First-principles data

* sinoite (Si2N2O), O–C complex (O_N–C_N), charge +1, spin 1/2, about C1 symmetry, nucleus: Si with 2 O at 1.59 to 1.78 Å, 1 N at 1.69 Å and 1 C at 1.79 Å, 1.79 Å from the atom with the most spin: HSE06 net unpaired spin inside the atomic Voronoi polyhedron 0.018 electrons, PAW-sphere s spin population of the atom -0.005 electrons, net p-electron spin within the atom's projector augmented-wave sphere -0.005 electrons, d contribution to the site's PAW-sphere spin magnetisation 0.011 electrons
* monoclinic HfO2 (space group P21/c), C on O's site next to Ti on Hf's site, charge +1, spin 1/2, on the O site with 3 Hf at a mean 2.08 Å, about C1 symmetry, nucleus: Hf with 6 O at 2.04 to 2.24 Å and 1 C at 2.36 Å, 2.36 Å from the atom with the most spin: DD-PBE0 on HSE06 geometries (remark: this charge is never the stable one) net unpaired spin inside the atomic Voronoi polyhedron 0.013 electrons